Simulation summary

[rSCAN] tetragonal germanium oxide (remark: doubtful: it includes the strain energy of another functional's geometry): energy relative to the Pbcn structure = -35.96 meV/atom